First-principles data

When VNbC₂ in P6̄m2 is calculated with DFT (PBEsol), the lowest Γ-point phonon frequency excluding acoustic modes (imaginary reported as negative) is 282.9 cm⁻¹, the 300 K lattice-scattering resistivity in the basal plane is 38.79 μΩ·cm, the e-ph resistivity at 300 K (I ∥ c) is 13.82 μΩ·cm, the λ is 1.080 and the electron mean free path λ (300 K) is 4.186 nm.